{"compound": "gas-phase reaction Mn(CF3)(CO)5 → Mn(CF3)(CO)4 + CO", "method": "PBE0-D3(BJ)", "Mn-C distance to the leaving ligand in the reactant [Å]": 1.847, "total Wiberg-Mayer bond order to the leaving ligand": 0.72, "relaxed force constant of the bond that breaks [N/m]": 244, "Bader charge on the leaving ligand in the reactant [e]": -0.09, "electronic dissociation energy to unrelaxed fragments [kJ/mol]": 189}
{"compound": "gas-phase reaction MnCp(CO)2(PF3) → MnCp(CO)(PF3) + CO", "method": "PBE0-D3(BJ)", "Mn-C distance to the leaving ligand in the reactant [Å]": 1.772, "total Wiberg-Mayer bond order to the leaving ligand": 1.03, "relaxed force constant of the bond that breaks [N/m]": 344, "Bader charge on the leaving ligand in the reactant [e]": -0.26, "electronic dissociation energy to unrelaxed fragments [kJ/mol]": 261}